DFT results

With DFT-r2SCAN, we obtain for ZrAs2 (Pnma) a states at the Fermi level of 0.12 per eV per atom.
With DFT-r2SCAN, we obtain for Y$_2$Co$_2$Sn (Cmmm) an elastic constant (C11) of 124 GPa, an elastic constant (C12) of 54.4 GPa, an elastic constant (C13) of 70.1 GPa, an elastic constant (C22) of 136 GPa, an elastic constant (C23) of 51.5 GPa and an elastic constant (C33) of 119 GPa.
With r²SCAN+U, we obtain for NaCoPO4 (P21/c) a quadrupole coupling size (Co) of 8.29 MHz, a highest NQR line (Co) of 1.76 MHz, a field gradient Vzz (P) of 0.61 ×10²¹ V/m² and a field gradient's asymmetry (P) of 0.27.
Calculations on Sr2LaInO (P4/mmm) with r²SCAN+rVV10 yield a colour CIELAB (L*) of 74, a colour CIELAB (a*) of 1, a colour CIELAB (b*) of 4 and a colour CIELAB (C*) of 4.
With DFT-HSE06, we obtain for NdCoH$_6$ (R$\bar{3}$m) (remark: 4f levels left out) a calculated least direct gap of 3.49 eV.
Calculations on ZrCoGa$_2$ (I4mm) with DFT-r2SCAN yield a mean Bader charge (Zr) of 1.49 e, a mean Bader charge (Co) of -0.87 e and a mean Bader charge (Ga) of -0.31 e.
With r²SCAN+U, we obtain for Ba2ZnFe2F14 (Pc) an electrons per atom (filled shells, Ba 5p) of 6.0, a band centre from the valence band top (filled shells, Ba 5p) of -9.20 eV, an electrons per atom (filled shells, Zn 3d) of 9.9, a band centre from the valence band top (filled shells, Zn 3d) of -3.56 eV, an electrons per atom (filled shells, Fe 3d) of 5.5 and a band centre from the valence band top (filled shells, Fe 3d) of -5.36 eV.
Calculations on TiAu$_4$Zn$_5$ (P4/mmm) with DFT-r2SCAN yield a reflectance (450 nm) of 64 %, a reflectance (550 nm) of 63 %, a reflectance (633 nm) of 64 % and a reflectance (650 nm) of 65 %.
With r²SCAN+rVV10, we obtain for Cs$_2$TiIBr$_5$ (I4mm) an electron density of states mass of 5.9 m_e, an effective density of conduction states at 300 K of 3.6e+20 per cm³, a distance to the next conduction band of 0.00 eV, a hole mass of 1.2 m_e, a hole density of states mass of 2.2 m_e and an effective density of valence states at 300 K of 8.2e+19 per cm³.
With r²SCAN+U, we obtain for CsCrP$_2$O$_7$ (P2$_1$/c) an energy above hull of 0.0 meV/atom and a density of 3.88 g/cm³.
With r²SCAN+rVV10, we obtain for Sc$_5$ZrSb$_6$ (C2/m) a mean interband ε2 from 800 to 2500 nm of 11.
With DFT-r2SCAN, we obtain for Y$_7$C$_2$Sb$_3$ (Cmmm) a band centre from the Fermi level (filled shells, Sb 5p) of -3.30 eV.
Calculations on Tl$_4$Bi$_2$S$_5$ (Pnma) with r²SCAN+rVV10 yield an electron density of states mass of 0.44 m_e, an effective density of conduction states at 300 K of 7.3e+18 per cm³, a distance to the next conduction band of 0.00 eV, a hole mass of 0.57 m_e, a hole density of states mass of 0.80 m_e and an effective density of valence states at 300 K of 1.8e+19 per cm³.
With DFT-r2SCAN, we obtain for Mg$_3$Ni$_4$Al (P4/mmm) a mean Bader basin volume (Mg) of 5.4 Å³, a mean Bader basin volume (Ni) of 20.9 Å³ and a mean Bader basin volume (Al) of 6.0 Å³.
With DFT-r2SCAN, we obtain for Sr$_6$In$_5$ (Immm) a magnetisation of 0.026 T and a spin polarisation at Fermi level of -63 %.
With DFT-r2SCAN, we obtain for Nb$_{14}$IrPd (Cmmm) a calculated band gap with spin-orbit coupling of 0.00 eV.